Computed values

magnesium zinc tin oxide MgZnSn2O6 (R3) / PBE / effective mass of electrons 0.22 m_e
In2TeSe (R3m), nanosheet, 3 layers / revPBE+D3 / effective mass of electrons 0.14 m_e
cadmium mercury zinc sulfide CdHg2ZnS4 (Cm) / PBE+D4 (remark: doubtful: the gap is so narrow that the bands may be inverted) / effective mass of electrons 0.05 m_e
PbSnSi2S6 (R3) / WC / effective mass of electrons 0.71 m_e